DFT results

crystal; symmetry; case; theory; remark; ionization energy [eV]
Sn3Ge2Se10; C2/m; two-dimensional structure, layer count 1; PBEsol+D3(BJ); -; 5.71
IrF4; Fdd2; (010) surface, 9.5 Å film; PBEsol; -; 7.31
CdO; P63/m; (10-10) surface, 19.7 Å film; TM; -; 5.04
In2GaP2As; Cm; (0 1 0)-oriented surface, 10.2 Å thin film; r2SCAN; -; 5.29
Cd4HgSSe4; Imm2; (1 0 0)-oriented surface, 8.6 Å thin film; r2SCAN; -; 5.95
Ba5P4; Cmce; (0 0 1)-oriented surface, 12.5 Å thin film; PBEsol; -; 2.07
BaMgO2; P4/nmm; (1 0 0)-oriented surface, 7.8 Å thin film; HISS; -; 5.29
Cu2SnCl6; R-3; two-dimensional structure, layer count 1; HSE06+D3; -; 6.97
RbGeVCl6; P312; (11-20)-oriented surface, 13.0 Å thin film; HSE06; -; 6.68
Ba2PN3; Cmcm; (110) surface, 10.9 Å film; vdW-DF-cx; -; 2.52
zinc metasilicate (ZnSiO3); Pnma; (1 0 0)-oriented surface, 9.8 Å thin film; HSE06; -; 7.34
InSbSe3; P3m1; two-dimensional structure, number of layers: 2; LDA; doubtful; 4.99